Simulation summary

With DFT-HSE06, we obtain for Rb2HfF6 (P-3m1) a computed min. direct gap of 9.615 eV.